Simulation summary

hydroxylated monoclinic ZrO₂(1̄11) surface (4.5 bridging OH/nm²), surface Zr atom (bonded to 7 O, and to O of the adsorbate; 1.7 Å below the adsorbate-free surface's top heavy atom) beside intact adsorbed Si(OEt)4, coverage 0.75 per nm² | HSE06 ΔSCF on r²SCAN+rVV10 geometries (remark: its lab check passed, but had no case like this; its calibration, in a metal, may not carry over; a bond of the surface opens; less sure for a transition metal in a compound) | Zr 3d5/2 core ionization energy (relative to the vacuum level of the surface with no adsorbate, calibrated using one experimental peak): 186.44 eV